- YAP (yttrium orthoaluminate), Pd_Al, 12.5% Pd substitution: DFT (PBEsol) net spin magnetization integrated over the cell 1 μB, largest on-site spin moment 0.548 μB
- NbW2Mo (Immm), (010) surface, 9.0 Å film: DFT (r2SCAN) calculated band-gap energy 0.00 eV
- MgCd3Te4 (No. 8), Sb_Te (site 3 of 4), 1 of 24 replaced: DFT (r2SCAN) cell parameter a 17.14 Å, b lattice parameter 4.597 Å, lattice constant c 8.007 Å, average of the 4 shortest interatomic distances from the doping site 2.771 Å, volume change per atom -0.066 %
- Rh4Ni5 (I4/mmm), (100) surface, 11.6 Å film: DFT (r2SCAN) average nearest-neighbor distance 2.497 Å, slab thickness d between the centres of the outermost atoms 10.31 Å, closest atom–atom distance 2.359 Å
- Ga7P4As2Sb (No. 8), V_Ga (q = 0) (site 7 of 7), 42-site supercell, all Δμ = 0 relative to the elemental phases: PET-OMat-S+D3(BJ) (machine-learned potential) ΔEf 4.05 eV
- Zr4N5 (No. 12), (001) surface plane, 20.4 Å thick film: DFT (PBEsol) surface energy per unit area 1.38 J/m2
- Ca2Br3Cl (No. 6), Bi_Ca (next to 5 Br and 1 Cl), 1 of 8 replaced: AM05 (remark: doubtful: it includes the strain energy of another functional's geometry) ΔE_sub 5.57 eV
- Cr4AgZnTe2Se6 (R3m): PBEsol+DMFT calculated band-gap energy 0.00 eV
- Nb2W2STe7 (No. 156), Li_i (q = 0), supercell of 36 atoms: rVV10 density of states within about 0.4 eV of the Fermi energy 0.484 states/eV per atom
- Y3ZnGa3Ge2 (P-62m), (10-10) surface, 12.2 Å film: PET-OMAD-S (machine-learned potential) surface energy per unit area 1.01 J/m2
- HfZr3V4C6N2 (No. 6): PET-OMAD-S (machine-learned potential) E_form -0.97 eV atom⁻¹
- CsYMnBr6 (No. 149), Ba_Cs, 1 of 6 replaced: DFT (r2SCAN) net spin magnetization integrated over the cell 29 μB, largest on-site spin moment 4.523 μB
- Ti3Ta2Al2C3 (No. 166), V_Ti (q = 0) (3-fold site), 40-site supercell, all Δμ = 0 relative to the elemental phases: r2SCAN+SOC ΔEf 6.17 eV
- ZrSn3S7Se (No. 6): r2SCAN+D3(BJ) calculated band-gap energy 0.67 eV
- SrMo6PS7 (No. 148), well-separated dopants: CHGNet 0.3.0 (machine-learned potential) (remark: doubtful: the cell, or its vacuum, may be too small for this result) pair interaction energy (negative = attractive) -0.002 eV
- Co2ZnAl3 (No. 123), (110) surface plane, 8.1 Å thick film: DFT (r2SCAN) average nearest-neighbor distance 2.466 Å, slab thickness d between the centres of the outermost atoms 6.750 Å, closest atom–atom distance 2.387 Å